r2SCAN run on NbMo2Al8, slab model of the (100) surface, about 14 Å thick (on the ordered crystal's own axes) finished: electronic density of states near the Fermi level (within about 0.2 eV) = 0.350 states/eV per atom
WC run on BaMgAu (#129), (101) facet, 11.9 Å film finished: electronic density of states near the Fermi level (within about 0.2 eV) = 0.800 states/eV per atom
N12 run on RhAu3Cu4 (#12), (100) facet, 4.0 Å film finished: electronic density of states near the Fermi level (within about 0.2 eV) = 0.546 states/eV per atom
HSE06 run on Pd3Te2 (#72), (010) facet, 16.4 Å film finished: electronic density of states near the Fermi level (within about 0.2 eV) = 0.477 states/eV per atom
BEEF-vdW run on Tl2WBr6 (#87), (101) facet, 5.9 Å film finished: electronic density of states near the Fermi level (within about 0.2 eV) = 1.287 states/eV per atom
r2SCAN+rVV10 run on Co3Ga (#139), (100) facet, 5.4 Å film finished: electronic density of states near the Fermi level (within about 0.2 eV) = 0.620 states/eV per atom, spin polarization around the Fermi energy = -46.75 %, highest spin moment of any atom = 1.919 μB
LDA run on CaNbRh2 (#123), (110) facet, 11.1 Å film finished: electronic density of states near the Fermi level (within about 0.2 eV) = 0.802 states/eV per atom
LDA run on Y3RhPd2Sn3 (#189) finished: electronic density of states near the Fermi level (within about 0.2 eV) = 0.462 states/eV per atom
BEEF-vdW run on Ba2Mg3Pt2 (#12), (110) facet, 8.0 Å film finished: electronic density of states near the Fermi level (within about 0.2 eV) = 0.494 states/eV per atom
HSEsol run on VSn2 (#140), (101) facet, 8.3 Å film finished: electronic density of states near the Fermi level (within about 0.2 eV) = 0.444 states/eV per atom
r2SCAN run on Au3Ag4In2 (#12) finished: electronic density of states near the Fermi level (within about 0.2 eV) = 0.291 states/eV per atom
r2SCAN run on Ta8Pt (Fmmm), (001) surface, 6.8 Å film finished: electronic density of states near the Fermi level (within about 0.2 eV) = 1.367 states/eV per atom
HSE06 run on Ti2Ag5 (#139), (110) facet, 4.1 Å film finished: electronic density of states near the Fermi level (within about 0.2 eV) = 0.579 states/eV per atom
HSE06 run on PoSe3 (#229), (001) facet, 11.7 Å film (remark: doubtful) finished: electronic density of states near the Fermi level (within about 0.2 eV) = 0.411 states/eV per atom
r2SCAN+D3(BJ)-ATM run on NaReF6 (#225), (001) facet, 8.4 Å film (remark: doubtful: the run may have ended in a false, metastable or unconverged electronic or spin state) finished: electronic density of states near the Fermi level (within about 0.2 eV) = 0.716 states/eV per atom
PBEsol run on Sc4ZrN5 (Immm), (010) surface, 8.9 Å film finished: electronic density of states near the Fermi level (within about 0.2 eV) = 0.149 states/eV per atom
LDA run on NaCl-type cerium monoxide, (001) facet, 9.8 Å film finished: electronic density of states near the Fermi level (within about 0.2 eV) = 2.667 states/eV per atom
vdW-DF3-opt2 run on CsBiN (#12) finished: electronic density of states near the Fermi level (within about 0.2 eV) = 0.558 states/eV per atom
r2SCAN+SOC run on Ir2Si (Pnma), (010) surface, 8.0 Å film finished: electronic density of states near the Fermi level (within about 0.2 eV) = 0.744 states/eV per atom
vdW-DF3-opt1 run on ScZrCoSi2 (#12), (001) facet, 8.2 Å film finished: electronic density of states near the Fermi level (within about 0.2 eV) = 0.997 states/eV per atom
r2SCAN+SOC run on RbWCl6 (#166), (11-20) facet, 9.5 Å film finished: electronic density of states near the Fermi level (within about 0.2 eV) = 1.168 states/eV per atom
HSE06 run on Hf2AsP (#194), (11-20) facet, 3.7 Å film finished: electronic density of states near the Fermi level (within about 0.2 eV) = 0.365 states/eV per atom
LDA run on Ca2N2S (#15), (010) facet, 5.8 Å film finished: electronic density of states near the Fermi level (within about 0.2 eV) = 0.559 states/eV per atom
HSE03 run on Ti3CuZn2 (P4/mmm), (110) surface, 3.9 Å film finished: electronic density of states near the Fermi level (within about 0.2 eV) = 1.293 states/eV per atom
LDA run on W7Ag (#65) finished: electronic density of states near the Fermi level (within about 0.2 eV) = 0.501 states/eV per atom
r2SCAN run on Zr4PtGa (I422), (100) surface, 13.3 Å film finished: electronic density of states near the Fermi level (within about 0.2 eV) = 1.067 states/eV per atom
r2SCAN+SOC run on ZrRuIn (#63), (110) facet, 8.1 Å film finished: electronic density of states near the Fermi level (within about 0.2 eV) = 0.601 states/eV per atom
HSE06 run on MoVC2 (#164), (10-10) facet, 7.4 Å film finished: electronic density of states near the Fermi level (within about 0.2 eV) = 0.415 states/eV per atom
v2-sregTM run on IrNiSi (F-43m) finished: electronic density of states near the Fermi level (within about 0.2 eV) = 0.409 states/eV per atom, average Fermi velocity = 7.070 10⁵ m/s
SOGGA run on HfZr2TiN4 (C2/m) finished: electronic density of states near the Fermi level (within about 0.2 eV) = 0.365 states/eV per atom
r2SCAN+SOC run on Ir3Zn7 (#12), (100) facet, 6.7 Å film finished: electronic density of states near the Fermi level (within about 0.2 eV) = 0.321 states/eV per atom
vdW-DF3-opt1 run on AuZn (#198), (001) facet, 10.0 Å film finished: electronic density of states near the Fermi level (within about 0.2 eV) = 0.291 states/eV per atom